LiCrO2 (lithium chromium oxide) (space group C2/m) by rSCAN -> net magnetic moment 0.00 μB/atom